Simulation summary

BaSrRu2O6 (Imm2) (+1% biaxial strain in the (001) plane) was studied in HSE06 hybrid DFT, where its magnetic moment equals 0.40 Bohr magnetons per atom.

Within GGA-PBE, LaYAl2O6 (P-3m1) is found to have a lowest optical phonon frequency at Γ (imaginary shown as negative) of 98.15 cm-1, an orientationally averaged electronic relative permittivity εr,∞ of 3.942, a n_avg (long-wavelength limit, mean over directions) of 1.985 and a double refraction (ne − no) of -0.042.

Within GGA-PBE, monoclinic NbHfGa6 (C2/m) is found to have an electronic DOS in a window of about ±0.2 eV centered on the Fermi energy of 0.227 states/eV per atom.

Within GGA-PBEsol, monoclinic HfNiSi4 (P2/c) (at p = 6 GPa) is found to have a maximum distance from Ni to its first-shell neighbors of 2.427 Å and a change in cell volume of -5.991 %.